{"compound": "Al3 Ir1 Ni1 Rh1 Zr3", "space_group": "P6̄, hexagonal", "method": "r²SCAN", "absolute value of eQV_zz/h at the aluminum nucleus [MHz]": 3.14, "highest-frequency Al NQR line [MHz]": 0.894}
{"compound": "Pt2 Ti1 Zn2", "space_group": "Cmmm, orthorhombic", "method": "r²SCAN", "absolute value of eQV_zz/h at the zinc nucleus [MHz]": 7.86, "highest-frequency Zn NQR line [MHz]": 2.26}
{"compound": "Ca1 Ga4 Zn1", "space_group": "Cmcm, orthorhombic", "method": "r²SCAN", "absolute value of eQV_zz/h at the zinc nucleus [MHz]": 1.71, "highest-frequency Zn NQR line [MHz]": 0.488}
{"compound": "LaPt2Ga", "space_group": "Pnma", "method": "r²SCAN", "absolute value of eQV_zz/h at the gallium nucleus [MHz]": 29.4, "highest-frequency Ga NQR line [MHz]": 14.7}
{"compound": "Ir1 Mg1 Ni1 Sn1", "space_group": "I4̄m2, tetragonal", "method": "r²SCAN", "absolute value of eQV_zz/h at the nickel nucleus [MHz]": 2.82, "highest-frequency Ni NQR line [MHz]": 1.41, "V_zz(Sn) [×10²¹ V/m²]": -1.25, "Sn quadrupolar asymmetry parameter η_Q": 0.00}
{"compound": "Al1 Au1 Cr4 S8", "space_group": "F4̄3m, cubic", "method": "r²SCAN", "absolute value of eQV_zz/h at the chromium nucleus [MHz]": 2.01, "highest-frequency Cr NQR line [MHz]": 1.03}
{"compound": "Ge1 Mg1 Se3", "space_group": "P2₁/m, monoclinic", "method": "r2SCAN+rVV10", "absolute value of eQV_zz/h at the germanium nucleus [MHz]": 32.5, "highest-frequency Ge NQR line [MHz]": 5.39}
{"compound": "Ir5 Mg2 P2 Zn1", "space_group": "P4/mbm, tetragonal", "method": "r²SCAN", "absolute value of eQV_zz/h at the zinc nucleus [MHz]": 1.53, "highest-frequency Zn NQR line [MHz]": 0.458, "V_zz(P) [×10²¹ V/m²]": -2.42, "P quadrupolar asymmetry parameter η_Q": 0.64}